crystal	symmetry	method	remark	ΔEf [eV/atom]	experiment
Ru5Pt	P-6m2, no. 187	PET-OMat-S (machine-learned potential)	-	0.01	-
HfWTi2O8	Cm	PBE	doubtful: it includes the strain energy of another functional's geometry	-2.82	-
HfPN3	Amm2	r2SCAN	-	-1.12	-
Mg2TlAl	F-43m, no. 216	PBE	-	0.14	-
CdInNH2	P-6m2, no. 187	PBE	doubtful: it includes the strain energy of another functional's geometry	0.68	-
MgNiTi2O6	R3, no. 146	PBEsol	-	-2.60	-
ZnSnBr6	R-3, no. 148	PBEsol	-	-0.78	-
Ni12AsP2	Pm, no. 6	PBE	-	-0.21	-
LiBrF	I4/mmm, no. 139	SevenNet-l3i5 (machine-learned potential)	doubtful: it relaxed to a cell whose proportions differ from the given one's by over 8%	-1.76	-
PdCuCo4	P4/mmm, no. 123	PBE	-	0.73	-
CoRuAl	F-43m, no. 216	r2SCAN	-	0.13	-
ReMoSTe3	P3m1, no. 156	rVV10	-	-0.09	-
ScHfCo2	Pm-3m, no. 221	PET-OMat-S (machine-learned potential)	-	-0.41	-
AgLiTaNbO6	R3, no. 146	PBE	-	-2.29	-
HfSi3O8	Cmmm, no. 65	MACE-MPA-0 (machine-learned potential)	-	-2.89	-
BaAl2SnO6	P4/mmm, no. 123	r2SCAN	-	-2.50	-
ordered InTe0.25Se0.25S0.5	P3m1, no. 156	PET-MAD-S 1.6+D3(BJ) (machine-learned potential)	-	-0.63	-
Pb3CdTe4	Imma	PET-OMAD-S (machine-learned potential)	-	-0.33	-
HfTaN	Pm, no. 6	LDA	doubtful: it includes the strain energy of another functional's geometry	-1.52	-
columbite-type tin(IV) oxide	-	LDA	doubtful: it includes the strain energy of another functional's geometry	-1.94	SnO2 (rutile, P42/mnm): formation enthalpy = -138.8 kcal/mol
1T-tantalum disulphide	P-3m1, no. 164	PBE+D3(BJ)	-	-1.15	TaS2 (phase not stated): formation enthalpy = -354 kJ/mol (298.15 K)
ordered Mo0.5W0.5AlN2	P3m1, no. 156	PBE	doubtful: it includes the strain energy of another functional's geometry	-0.67	-
Mg2BiBr	R3m, no. 160	PBE+D3(BJ)	-	-0.47	-
AgNiVO4	Pnma, no. 62	PBE+U	-	-1.61	-